First-principles data

Within PBEsol on rescaled r2SCAN geometries (VASP), hydrogen interstitial at a coherent twin boundary (CTB) lying on (111) in Si in Fd-3m (charge q = +1, vs. its ground-state bulk site) (remark: not checked against measurements) is found to have a site energy ΔE for 2-fold Si coordination, 0.0 Å from the central plane of the planar defect of -0.054 eV. Within r2SCAN+rVV10//rev-vdW-DF2, the reaction Ir(acac)2* + H* → Ir(acac)* + Hacac* on Al/Ir-terminated IrAl(110) (Hacac: acetylacetone (enol), acac: acetylacetonate) (remark: the same calculation in rev-vdW-DF2 missed its lab check; the barrier may be far too high, as the path may not begin at the reactant's lowest pose; DFT didn't follow the whole path) is found to have a transition-state energy relative to the separately adsorbed reactants of 2.47 eV. Within transition-state theory on optB88-vdW//r2SCAN+rVV10, pentakis(dimethylamido)tantalum adsorbed on a full inhibitor layer of (dimethylamino)trimethylsilane (bound by SiMe3(NMe2) + H* → SiC3H9* + C2H7N; 2.8 per nm²), less one molecule per cell, on OH-terminated amorphous SiO2 (4.1 OH nm⁻²) (in-plane cell area 1.45 nm², pressure of the gas 10 Pa) (remark: not checked against measurements; one patch of a glass that a learned potential made; the slab has a lower form; with estimated vibrations) is found to have a log10 θ_eq of the intact molecule at 250 °C, neglecting reactions of -7.0. Within HSE06 on r2SCAN+rVV10 geometries, hexagonal wurtzite AlN with a cation-site Mg fraction of 4.17% and an anion-site O fraction of 4.17% (zero stress, one Al46Mg2N46O2 SQS supercell, best unconstrained minimum-energy path found for switching 48 f.u.) is found to have a calculated electronic band gap (at the transition state) of 4.7 eV. Within DD-PBE0, interstitial O in amorphous In-Ga-Zn oxide (In:Ga:Zn = 1:1:4) (at a site where it rests at charge 0 as a peroxide ion, with O bonded to Zn at 2.03 Å, Zn at 2.10 Å, Zn at 2.11 Å, and O bonded to Zn at 1.96 Å, In at 2.26 Å) (remark: a learned potential made the glass; not checked against measurements, and a related check on crystals missed; one site in one model) is found to have a charge-state transition level (0/-2) under the CBM of 1.11 eV and a charge-state transition level (0/-2) referenced to the VBM of 2.18 eV. Within r2SCAN+rVV10, the reaction O-H* + SiMe3(NMe2) → O-SiMe3* + HNMe2 (first ligand exchange) on OH- and H-covered AlN(10-10), each outermost Al bearing one OH and each outermost N one H (0.93 nm² simulation cell) is found to have a Bader charge of the reacting O atom at the transition state of -1.58 e, a Bader charge of the reacting H atom at the transition state of 0.51 e, a Bader charge of the reacting Si atom at the transition state of 2.97 e and a Bader charge of the reacting N atom at the transition state of -1.36 e. w-Al0.67Sc0.33N:La with La at 16.7% of cation sites (stress-free, Al24Sc16La8N48 SQS supercell, one configuration) was studied in DFT (PBEsol) (remark: not checked against measurements), where its unit-cell edge length a equals 3.419 Å and its c lattice parameter equals 5.129 Å. Y,Ce-codoped t-ZrO2 (P42/nmc) with 12.5% Y and 6.25% Ce on the cation sublattice and 3.12% of O sites vacant for charge compensation (stress-free, Zr26Y4Ce2O62 SQS supercell, one configuration) was studied in DFT-LDA (remark: not checked against measurements), where its calculated electronic band gap (counting any defect levels) equals 2.2 eV. the gas-phase dissociative ionization e⁻ + LaH(OMe)2 → La(OMe)2 + H⁺ + 2 e⁻ was studied in r2SCAN-D4//ωB97X-D3(BJ) (remark: not checked against measurements), where its 0 K thermochemical threshold energy equals 16.28 eV. Within r2SCAN+rVV10, one HCl molecule in organosilicate glass (SiCOH) with one methyl group to three Si (modelled as Si30C10O55H30) (at one cell's lowest site, centred 2.93 Å from the nearest atom of the undisturbed glass, closest contact H to O 1.93 Å, at rest) (remark: the glass is a bond-switching model) is found to have a net charge of the molecule from Bader analysis of -0.01 e, an internuclear distance of the molecule's bond of 1.297 Å, a largest shift in position of a host atom of 0.35 Å and an energy cost of deforming the glass of 0.04 eV. the gas-phase dissociative ionization e⁻ + BH(OMe) → BH⁺ + OCH3 + 2 e⁻ was studied in ωB97M-V//ωB97X-D3(BJ) (remark: not checked against measurements), where its 0 K thermochemical threshold energy equals 14.74 eV. Within BEEF-vdW on rescaled rev-vdW-DF2 geometries, the Sn_W defect 3.1 Å below the W(100) surface (remark: the same calculation in rev-vdW-DF2 missed its lab check on pure metals) is found to have an energy to substitute tin for tungsten, with solid α-tin and solid tungsten as reservoirs of 1.80 eV and a segregation energy relative to the equivalent site 4.6 Å below the surface (negative if this site is favored) of -0.44 eV. Within RPBE//r2SCAN+rVV10, the etch step *CuF + *F → CuF2(g) (the Cu is an adatom, and takes F from the terrace) on Cu(111) whose terrace holds 4.6 F atoms per nm² (in-plane supercell area: 0.88 nm2) (remark: not checked against measurements) is found to have an activation barrier relative to the initial state of 0.12 eV and a reverse barrier from the adsorbed products of 0.68 eV. Within r2SCAN+rVV10, one Pd atom on substrate-free monolayer 1H-MoS2 with a Mo-centred vacancy complex that includes all six S neighbours, three from each face (remark: this method missed its lab check; the empty opening is metastable) is found to have an E_b at the lowest-energy site, relative to the free atom (positive = bound) of 5.75 eV, an energy of the Pd atom at its global minimum site, bulk Pd as reference of -1.31 eV and a most favourable site energy, adatom on the perfect sheet taken as zero of -3.10 eV. the reaction CH2CCHCC* → CHCCHCC* + H* on Sc/Si-terminated ScSi(010) (axes c < a < b) was studied in harmonic transition-state theory on rev-vdW-DF2 (remark: this method missed its lab check on barriers), where its lg(k_fwd/s⁻¹) at 200 °C equals 3.7, its lg(k_fwd/s⁻¹) at 300 °C equals 5.4, its lg(k_fwd/s⁻¹) at 400 °C equals 6.6 and its log₁₀(k_−1/s⁻¹), reverse step, per site with θ = 1 for each reacting adsorbate, T = 300 °C equals 5.1. an isolated pair of neutral Fe and Ba atoms (lowest electronic state found, head-on collision, by centre-of-mass energy) was studied in scalar-relativistic MP2 (remark: not checked against measurements), where its r_min(E = 100 eV) equals 1.073 Å, its r_min(E = 300 eV) equals 0.858 Å, its r_min(E = 1000 eV) equals 0.625 Å and its r_min(E = 3000 eV) equals 0.4492 Å. Within rev-vdW-DF2, the reaction Ni(dmap)* → Ni(CH3N(CH3)CHCH(CH3)O)* + H* on Ni/Si-terminated NiSi(111) (dmap: 1-dimethylamino-2-propoxide) (remark: this method missed its lab check) is found to have a reaction barrier measured from the adsorbed reactant of 1.56 eV. Within ωB97M-V//PBE0-D3(BJ), the gas-phase reaction Zr(NEt2)(OMe)3 → Zr(OMe)3 + NEt2 (remark: not checked against measurements) is found to have a reaction enthalpy for bond cleavage at 298 K of 351.5 kJ mol⁻¹, a G(products) − G(reactants) at 298 K and 1 bar of 293 kJ mol⁻¹, a G(products) − G(reactants) at 500 K and 1 bar of 251 kJ mol⁻¹ and a G(products) − G(reactants) at 700 K and 1 bar of 209 kJ mol⁻¹. Within r2SCAN meta-GGA, Bi_Hf at the (0001) I2 stacking fault in Hf in P6_3/mmc is found to have a nearest-neighbor distance of Bi on the site nearest the fault plane of 3.178 Å, a distance between Bi and its closest neighboring atom, far from the fault of 3.164 Å and a defect relaxation volume away from the fault, in the bulk-like region of 1.3 Å³. A C atom (in C2H6N; bonded to 3 H and N; C-N 1.47 Å) of the adsorbed product of the step Ti(NMe2)4 → Ti(NMe2)3* + NMe2* on Ru(0001), with a quarter layer of O in hcp hollows (2×2) (coverage 0.99 per nm²) was studied in r2SCAN on r2SCAN+rVV10 geometries (remark: the product may have lower forms), where its ground-state q_Bader(C) equals 0.38 e, its QTAIM charge of C in the presence of the core hole, including the hole's charge equals -0.77 e and its ΔN_Bader of the adsorbate (core-hole state minus ground state, overestimates charge transfer) equals 0.60. the gas-phase dissociation WOCl4(NCMe)⁺ → WOCl3(NCMe) + Cl⁺ (NCMe: acetonitrile) was studied in ωB97M-V//ωB97X-D3(BJ) (remark: not checked against measurements), where its ΔE of dissociation at 0 K equals 5.82 eV. Within PBEsol ΔSCF on r2SCAN+rVV10 geometries, a Cl atom (in Cl3Hf; bonded to Hf, and to Al of the surface) of the adsorbed product of the step O-H* + HfCl4 → O-HfCl3* + HCl on amorphous Al2O3 with a surface OH density of 7.2 nm⁻² (adsorbate coverage of 0.90 per nm²) (remark: not checked against measurements; one small patch, and a learned potential made the glass; the surface is metastable, as it has a lower form; the product may have lower forms) is found to have a Cl 2p3/2 core-level shift (CLS) from the line of Cl bound to Hf in gas-phase HfCl4 of -2.52 eV. A free-standing 1.23 nm thick (111) film of CoSi2 in Fm-3m (12 atomic layers, both faces Si-terminated and cut 0.77 Å above the next Co layer, with 8.2 N atoms/nm² adsorbed in an ordered layer on the top face) was studied in PBEsol on rescaled r2SCAN geometries, where its electronic density of states D(E_F) per atom of the conducting material equals 0.488 states/(eV atom). Within rev-vdW-DF2, BHOC(CF3)(CHC(CF3)(O)) adsorbed on Rh(111) is found to have a closest B(ads)–Rh(surf) contact of 2.10 Å, a closest H(ads)–Rh(surf) contact of 1.69 Å, a closest C(ads)–Rh(surf) contact of 2.08 Å, a closest O(ads)–Rh(surf) contact of 2.19 Å, a B-H bond length of the adsorbed species of 1.44 Å and a B-O bond length of the adsorbed species of 1.39 Å. Within r2SCAN-D4/SMD//B3LYP-D4, the solution-phase reaction Si(OH)3(SiH2CH3) + H2O → SiH3(CH3) + Si(OH)4 (solvent: water) (solutes in molecular (undissociated) form, 1 M in pure water, implicit solvation only) (remark: checked against only a few measurements) is found to have a ΔG at 25 °C of -128.6 kJ mol⁻¹. Within r2SCAN+rVV10, anatase TiO2 with 1 Sc for Ti and 1 Ta for Ti in 16 formula units (lowest arrangement found, stress-free, space group Pmm2, the ideal anatase cell's axes a ≤ b) (remark: not checked against measurements) is found to have a unit-cell edge length a of 3.791 Å, a lattice parameter b of 3.797 Å, a unit cell parameter c of 9.615 Å and a volume per f.u. of 34.60 Å³. Within PBE0-D3(BJ)/SMD//B3LYP-D4 with no outer waters, the aqueous conversion of [WO2Cl(OH)3]²⁻ (distorted octahedral, singlet) to [WO3Cl(OH)]²⁻ (trigonal bipyramidal, singlet) (balanced with H2O(l)) (remark: not checked against measurements) is found to have a standard-state Gibbs free energy change (25 °C) of 5.0 kJ mol⁻¹. Within ωB97M-V//ωB97X-D3(BJ), the production of NO⁻ plus Rh(CO) by dissociative attachment of a free electron to vapor-phase Rh(CO)(NO) (remark: not checked against measurements; unsure, as CCSD(T) disagrees) is found to have a 0 K thermochemical threshold energy of 1.65 eV. the Σ9 (111)/(-1-15)[1-10] asymmetric tilt grain boundary in rock-salt MgO was studied in r2SCAN meta-GGA, where its shortest Mg-Mg distance equals 2.69 Å, its minimum Mg–O interatomic distance equals 1.90 Å and its shortest O-O distance equals 2.67 Å. Within PBEsol + Boltzmann transport with a constant mean free path, Hf2Cd in I4/mmm (r2SCAN structure) (remark: the same calculation in r2SCAN missed its lab check) is found to have a Hall carrier density at 295 K from the absolute value of the average Hall coefficient of 1.37 ×10²² cm⁻³ and a Hall mobility per nm of mean free path at 295 K of 2.86 cm²/(V s). An O atom (of a hydroxyl; neighbours Zn at 1.94 Å (which has 4 O), Zn at 2.12 Å (4 O), In at 2.32 Å (5 O); H at 0.995 Å; 0.99 Å from the defect) at interstitial H (charge -1; as a hydroxyl; nearest metals Zn at 2.3 Å, Zn at 2.4 Å, Ga at 3.0 Å, In at 3.0 Å and Zn at 3.0 Å) in a-InGaZnO4 (low density, 5.53 g/cc) was studied in LAK on r2SCAN geometries (remark: such values missed their lab check; a learned potential made the glass; metals trap two of the electrons, and in HSE06 such forms are almost never as stable as charge +1; includes a lasting rearrangement of the glass; the sign means little, as η is near 1), where its nuclear quadrupole coupling constant C_Q of ¹⁷O equals -4.93 MHz and its asymmetry parameter of the nuclear quadrupole interaction equals 0.80. ZrO2:Ti (Pca2₁, Ti on 6.25% of cation sites) (uniform cation-plane-crossing switching path through Pbcm (oxygen crosses), (111) film, ε_biax = +1%, one quasirandom Zr30Ti2O64 cell) was studied in HSE06 on r2SCAN+rVV10 geometries, where its calculated electronic band gap (at the transition state) equals 4.7 eV.